Calculated properties

Crystal & Space group & Case & Method & r2SCAN-calculated adsorption energy E$_{ads}$ for H$_2$O [eV] & r2SCAN-calculated adsorption energy E$_{ads}$ for NH$_3$ [eV] & E$_{ads}$(H$_2$O) − E$_{ads}$(NH$_3$) (r2SCAN) [eV] \\
\hline
Ni3PdB2 & Fmm2 & (131) surface, slab: large & r2SCAN meta-GGA & -0.57 & -1.03 & 0.45 \\